Computed values

Compound & Space group & System & Functional & Remark & Result \\
\hline
Ta3NbAsBi3 & Cm & - & r2SCAN & - & density of states within about 0.2 eV of the Fermi energy 0.316 states/eV per atom \\
Ti-W-Al compound Ti2WAl5 & Pmmm & - & PBEsol & - & density of states within about 0.2 eV of the Fermi energy 0.602 states/eV per atom; Hill shear modulus 74.37 GPa; E_VRH 187.9 GPa; Hill-averaged Poisson ratio 0.264; polycrystalline longitudinal sound velocity 6.430 km/s; transverse wave speed cT in a polycrystalline solid 3.643 km/s \\
Ni-Al compound NiAl2 & I4/mcm & - & HSE06 & - & density of states within about 0.2 eV of the Fermi energy 0.278 states/eV per atom \\
SrCaAu2Ga2 & P-3m1 & - & LAK & - & density of states within about 0.2 eV of the Fermi energy 0.478 states/eV per atom \\
LaZnSi (lanthanum zinc silicide) & P-6m2 & - & sX-LDA & - & density of states within about 0.2 eV of the Fermi energy 0.792 states/eV per atom; average Fermi velocity 3.291 10⁵ m/s \\
ZrGe (zirconium germanide) & Cmcm & (001) biaxial strain, ε = +1.5% & HSE06 & - & density of states within about 0.2 eV of the Fermi energy 0.281 states/eV per atom; average Fermi velocity 4.913 10⁵ m/s; strain-induced change in total energy 6.458 meV atom⁻¹; mean in-plane stress σ∥ (positive = tensile) 3.500 GPa \\
GdIrSi3 (gadolinium iridium silicide) & I4mm & - & HSE06 & - & density of states within about 0.2 eV of the Fermi energy 0.218 states/eV per atom; spin polarization ratio near the Fermi energy 1.90 %; highest spin moment of any atom 7.071 μ_B \\
HgP2 (mercury phosphide) & C2/m & - & LDA & - & density of states within about 0.2 eV of the Fermi energy 0.370 states/eV per atom; average Fermi velocity 7.600 10⁵ m/s \\
Ni-Bi compound NiBi2 & C2/m & at 1.5 GPa & r2SCAN+rVV10 & - & density of states within about 0.2 eV of the Fermi energy 0.420 states/eV per atom \\
EuAgSF & P4/nmm & - & r2SCAN & - & density of states within about 0.2 eV of the Fermi energy 2.163 states/eV per atom; spin polarization ratio near the Fermi energy 98.50 %; highest spin moment of any atom 6.769 μ_B \\
Hf2InN & R-3m & - & PBEsol & - & density of states within about 0.2 eV of the Fermi energy 0.372 states/eV per atom; average Fermi velocity 4.417 10⁵ m/s; Hill shear modulus 87.47 GPa; E_VRH 220.6 GPa; direction-averaged ωp 4.128 eV; unscreened plasma energy in the basal plane 4.188 eV \\
Ta-Zn compound TaZn3 & Pm-3m & - & vdW-DF3-opt2 & - & density of states within about 0.2 eV of the Fermi energy 0.317 states/eV per atom; average Fermi velocity 5.919 10⁵ m/s \\
Zr-Ni-Ru compound Zr4NiRu & I422 & - & WC & - & density of states within about 0.2 eV of the Fermi energy 1.269 states/eV per atom \\
Sr2Ag & I4/mmm & - & r2SCAN & doubtful & density of states within about 0.2 eV of the Fermi energy 0.893 states/eV per atom \\
Y-Ru-Ni-Zn compound Y2RuNiZn & Imm2 & (001) biaxial strain, ε = +2% & mBEEF & - & density of states within about 0.2 eV of the Fermi energy 0.674 states/eV per atom \\
Rh-Cu compound RhCu4 & I4/mmm & - & LDA & - & density of states within about 0.2 eV of the Fermi energy 0.797 states/eV per atom \\
Ni-Zn-Al compound Ni5ZnAl2 & Cmmm & - & rSCAN & - & density of states within about 0.2 eV of the Fermi energy 0.299 states/eV per atom \\
K3ZnF6 & P-1 & -3% biaxial strain in the (001) plane & HSE06 & doubtful: a missing or small moment may come from starting with too little spin, or none & density of states within about 0.2 eV of the Fermi energy 0.535 states/eV per atom \\
NbSi2 & Cmcm & - & LDA & - & density of states within about 0.2 eV of the Fermi energy 0.417 states/eV per atom \\
Ta-Au compound TaAu & P4/mmm & - & r2SCAN & - & density of states within about 0.2 eV of the Fermi energy 0.609 states/eV per atom; average Fermi velocity 6.724 10⁵ m/s \\
Ca-Al-La compound CaAl2La & Fm-3m & - & PBEsol & - & density of states within about 0.2 eV of the Fermi energy 0.735 states/eV per atom; average Fermi velocity 4.592 10⁵ m/s; Hill shear modulus 32.15 GPa; E_VRH 78.76 GPa; stiffness matrix element C11 67.10 GPa; stiffness matrix element C12 37.99 GPa \\
Si5Ge3Sn2 & R3m & at 1 GPa & rVV10 & - & density of states within about 0.2 eV of the Fermi energy 0.083 states/eV per atom \\
Mg-Nb-Ti compound MgNb2Ti & P4/mmm & - & PBEsol & doubtful & density of states within about 0.2 eV of the Fermi energy 1.020 states/eV per atom; average Fermi velocity 2.733 10⁵ m/s \\
SiGe & R3 & at 7.5 GPa & SCAN & - & density of states within about 0.2 eV of the Fermi energy 0.105 states/eV per atom \\